compound & symmetry & functional & result \\
\hline
Ba3Bi2WO9 & P-3c1 & r²SCAN & W–O nearest-neighbor distance 1.93 Å; Bi–O nearest-neighbor distance 2.21 Å; Ba–O nearest-neighbor distance 2.66 Å \\
HfSe & P63/mmc, hexagonal & r²SCAN & Hf–Se nearest-neighbor distance 2.73 Å \\
Ta2RhSe6 & C2/m, monoclinic & r2SCAN+rVV10 & Ta–Se nearest-neighbor distance 2.46 Å; Rh–Se nearest-neighbor distance 2.54 Å \\
La6CO5 & C2/m & r²SCAN & La–O nearest-neighbor distance 2.55 Å; La–C nearest-neighbor distance 2.60 Å \\
MnNi9Cu2 & P4/mmm, tetragonal & r²SCAN & Ni–Cu nearest-neighbor distance 2.47 Å; distance between nearest nickel atoms 2.47 Å; Mn–Ni nearest-neighbor distance 2.48 Å \\
Yb2CoH5 & I4mm, tetragonal & r²SCAN & Co–H nearest-neighbor distance 1.58 Å; Yb–H nearest-neighbor distance 2.42 Å \\
PdPt2Al2 & P4/mbm, tetragonal & r²SCAN & Pt–Al nearest-neighbor distance 2.51 Å; Pd–Al nearest-neighbor distance 2.75 Å \\
CH3O3 & P21/c, monoclinic & r2SCAN+rVV10 & H–O nearest-neighbor distance 0.98 Å; C–O nearest-neighbor distance 1.23 Å \\
Tl2Bi2USe6 & C2/m, monoclinic & r2SCAN+rVV10 & U–Se nearest-neighbor distance 2.85 Å; Bi–Se nearest-neighbor distance 2.93 Å; Tl–Se nearest-neighbor distance 3.25 Å \\
CaLaCo & P-3m1, trigonal & r²SCAN & distance between nearest cobalt atoms 2.31 Å; La–Co nearest-neighbor distance 3.03 Å; distance between nearest calcium atoms 3.97 Å \\
InGa2 & Cmmm & r²SCAN & distance between nearest gallium atoms 2.75 Å; In–Ga nearest-neighbor distance 3.00 Å \\
Nb2Te3 & P21/m, monoclinic & r²SCAN & Nb–Te nearest-neighbor distance 2.70 Å \\